DFT results

| Crystal | Space group | Theory | ρ [g/cm3] | Mean nearest-neighbor separation [Å] | Cell length a [Å] | Lattice parameter c [Å] | Average nearest-neighbor distance at the 6-coordinate P site [Å] |
|---|---|---|---|---|---|---|---|
| K<sub>4</sub>BiPCl<sub>12</sub> | R-3m | GGA-PBEsol | 2.716 | 2.597 | 7.206 | 33.51 | 2.160 |